DFT results

Sc$_{2}$Ni$_{2}$Si [Immm] was studied in vdW-DF2 (remark: without LO-TO splitting), where its top optical phonon equals 333 cm⁻¹.
Within HSE06, AgZnScSe$_{3}$ [Cm] is found to have a density of 4.785 g/cm³, a mean distance to the nearest neighbour of 2.509 Å, a lattice constant a of 13.89 Å, a lattice constant b of 4.197 Å, a lattice constant c of 6.013 Å and a β of the conventional cell of 115.7 °.
MoRh$_{2}$ [Cmcm] was studied in LDA, where its volume equals 13.7 Å³ per atom.
ordered Nb$_{0.5}$Ta$_{0.5}$Mo$_{2}$ [Cmm2] was studied in HSE12, where its volume equals 16.1 Å³ per atom.
Ba2CdB2O6 [C2/m] was studied in GW (G0W0 from HSE06), where its calculated smallest direct gap equals 5.871 eV.
Within HSE06, AlCd [P-3m1] (2 + 2 superlattice) is found to have a calculated band gap of 0.00 eV.
Within GGA-PBEsol, Co$_{3}$CuAl$_{2}$ [P4mm] ((001) plane strained biaxially by -1.5%) is found to have a lattice constant a of 2.749 Å, a lattice constant c of 8.951 Å, a density of 7.224 g/cm³, a mean distance to the nearest neighbour of 2.419 Å, a shortest distance from Cu to its first shell of neighbours of 2.463 Å and a longest distance from Cu to its first shell of neighbours of 3.089 Å.
AgBa$_{2}$ReO$_{6}$ [Fm-3m] was studied in GGA-PBEsol (remark: without LO-TO splitting), where its top optical phonon equals 813 cm⁻¹.
Within GGA-PBEsol, Zr3ScCd4 [I4mm] is found to have a calculated band gap of 0.00 eV.
CaTeO$_{4}$ [P2/c] was studied in GGA-PBEsol, where its mean electron mass equals 0.49 electron masses.
Within GGA-PBEsol, Sb$_{2}$AlP$_{2}$As [P-3m1] is found to have a volume of 20.4 Å³ per atom.
Within rVV10, V2O5 [P-1] (remark: doubtful) is found to have a lattice constant a of 4.282 Å, a lattice constant c of 6.724 Å and a shortest distance from O to its first shell of neighbours of 1.600 Å.
HfNi$_{6}$Ge [P-6m2] was studied in HSE12, where its density of states within about 0.2 eV of the Fermi level equals 0.249 states/eV per atom.
TiRhBi [F-43m] was studied in GGA-PBEsol, where its static permittivity equals 30.7.
Within rVV10, RhPt [P4/mmm] is found to have a density of states within about 0.2 eV of the Fermi level of 1.962 states/eV per atom, a Drude plasma energy (mean over directions) of 8.479 eV, a Drude plasma energy (in the basal plane) of 8.378 eV, a Drude plasma energy (along c) of 8.677 eV, a resistivity times mean free path, ρλ (mean over directions) of 3.403 10⁻¹⁶ Ω m² and a resistivity times mean free path, ρλ (in the basal plane) of 3.468 10⁻¹⁶ Ω m².
CuGa$_{2}$AsS$_{2}$ [I-4m2] (uniaxial strain ∥ [100]: +1%) was studied in HISS, where its volume equals 20.0 Å³ per atom.